Computed values

Crystal; Symmetry; Method; Fermi energy range ΔE_F between the two doping limits [eV]
ZnIn2SnP4; I-42m; derived from HSE06, and from the study of doping limits (r2SCAN, against HSE06's band edges); 0.89
NaAlTe2; I4/mcm; derived from HSE06, and from the study of doping limits (r2SCAN+rVV10, against HSE06's band edges); 1.72
Cu2B2Se3S; C2, #5; derived from HSE06, and from the study of doping limits (r2SCAN, against HSE06's band edges); 1.51
orthorhombic distrontium silicide; Pnma, #62; derived from HSE06, and from the study of doping limits (r2SCAN, against HSE06's band edges); 1.54